With r2SCAN+rVV10, we obtain for the (001) surface of BaThSbS [P4/nmm] a work function of 1.85 eV. With r2SCAN, we obtain for tetragonal LaZr2VO8 [I-42m] a volume of 12.6 Å³/atom. With r2SCAN, we obtain for monoclinic barium metagermanate [P2_1/c] a bulk modulus of 60 GPa. With r2SCAN+U, we obtain for monoclinic vanadium(II) oxide [C2/m] a net moment of 0.00 μB/atom. With r2SCAN+U, scaled to measurement, we obtain for tetragonal PbCdBr4 [I4_1/a] an energy of Mn²⁺'s emission from r2SCAN+U of 2.35 eV. Calculations on cubic CsK2BiO3 [P2_13] with HSE06 yield a net moment of 0.00 μB/atom. With r2SCAN+rVV10, we obtain for orthorhombic Na2NiRh3Si4 [Pmm2] a net moment of 0.00 μB/atom. With HSE06, we obtain for KAsO3 [P-1] a calculated band gap of 5.34 eV.